Simulation summary

Calculations on Ti₈OsCu₂Te [#156] with HSE06+D3 yield a computed E_gap of 0.00 eV.

As measured, LiBiO3 (Pccn) has an optical gap of 1.7 eV (diffuse reflectance). Calculations on lithium bismuthate [#148] with HSE06 yield a computed E_gap of 2.67 eV.